[ωB97M-V/SMD//B3LYP-D4 with no outer waters] aqueous [Hg(SO4)2(H2O)4]²⁻, octahedral, singlet, ligand bound by 2 sulfuryl O; ligand, in any protonation state: sulfate: partial charge on Hg from IAO population analysis = 1.49 e, mean IAO partial charge per coordinated SO4 = -1.71 e, mean IAO partial charge on the H₂O ligands = -0.02 e, most positive H atomic charge (IAO) = 0.418 e
[HSE] Si, (Pt_Si + Zn_Si) complex, ground-state configuration in each charge state: change in charged-state formation energy at EF = VBM, q = -1, hydrostatic ΔV/V = -1.5% = 4 meV, change in charged-state formation energy at EF = VBM, q = -1, hydrostatic ΔV/V = +1.5% = -8 meV, change in defect formation energy at -2% biaxial strain in the (001) plane, most favorable orientation, charge state -1, Fermi level at the VBM = -208 meV, change in defect formation energy at +2% biaxial strain in the (001) plane, most favorable orientation, charge state -1, Fermi level at the VBM = -275 meV, change in defect formation energy at -1% strain under uniaxial stress along [110] for charge state -1, most favorable orientation, Fermi level at the VBM = -119 meV, change in defect formation energy at +1% strain under uniaxial stress along [110] for charge state -1, most favorable orientation, Fermi level at the VBM = -118 meV
[GGA-PBEsol] a-InGaZnO4 with 6.9 surface OH sites per nm², band of the Si-H stretch of SiH2 bonded to N and O (the lower in wavenumber of 2 such; one mode per cell) at the reacting site before the step O-H* + O-SiH2(NEt2)* → (O)2SiH2* + HNEt2 (earlier: SiH2(NEt2)2 binds at O-H and loses NEt2 as HNEt2), computational cell 1.2 nm² in area (remark: one small patch, and a learned potential made the glass): bond length averaged over the stretching bonds = 1.513 Å
[HSE06 on r²SCAN geometries] SiC in P63mc, Sc on Si's site at the Si core of the basal 90° Shockley partial, 4H polytype, Burgers vector 1/3⟨1-100⟩, line along ⟨11-20⟩, glide plane (0001), core structure: glide set, with the double-period reconstruction, one defect per 12.3 Å of line (remark: the same calculation in r2SCAN missed its lab check in Si): Eb to the dislocation (q = -1, Eb > 0 attractive) = 1.49 eV, Eb to the dislocation (q = 0, Eb > 0 attractive) = 2.59 eV